DFT results

An N atom (in C3H8N; bonded to 2 C, and to 2 Mo of the surface) of reacted Hf(NEtMe)4 (split into C9H24HfN3 (on Mo and O) and C3H8N (on Mo)) on Mo(110), with half a layer of O in threefold hollows (2×1) (coverage 0.55 per nm²) was studied in r2SCAN+rVV10 (remark: other products may be lower), where its shortest N–C bond length equals 1.46 Å, its max. N-C bond distance equals 1.48 Å, its shortest adsorbate–surface N–Mo distance equals 2.14 Å, its N-Mo bond length to surface (max) equals 2.21 Å and its vertical distance above the highest heavy atom of the adsorbate-free surface equals 0.7 Å.
Within r2SCAN+rVV10, an N atom (in C8H24N4Ta; bonded to 2 C and Ta; one of 2 alike) of the adsorbed product of the step O-H* + Ta(NMe2)5 → O-Ta(NMe2)4* + HNMe2 on hydroxylated monoclinic ZrO2(001), with 7.5 bridging OH per nm² (coverage 0.93 per nm²) (remark: the product may have lower forms) is found to have a shortest N–C bond length of 1.45 Å, a max. N-C bond distance of 1.46 Å, a N–Ta bond length of 2.03 Å and a vertical distance above the highest heavy atom of the adsorbate-free surface of 3.2 Å.